Calculated properties

Ru(acac)2(CO)2 adsorbed on Ru(0001) precovered with 7.5 O per nm², 1.59 nm² cell, acac: acetylacetonate; rev-vdW-DF2; shortest Ru(adsorbate)–Ru(surface) bond length: 2.90 Å; minimum adsorbate–surface O–Ru distance: 2.09 Å; minimum adsorbate–surface C–Ru distance: 1.94 Å; minimum adsorbate–surface H–Ru distance: 1.95 Å; longest C-C bond length in the adsorbate: 1.50 Å; longest Ru-O bond length in the adsorbate: 2.14 Å